DFT results

r2SCAN+rVV10 predicts that thallium lead telluride (Tl$_2$Pb$_2$Te$_3$) in I2$_1$3, cubic has a calculated band gap of 0.88 eV.
r2SCAN gives Li4SbS2Br3 in P21/m a volume of 21.2 Å³/atom.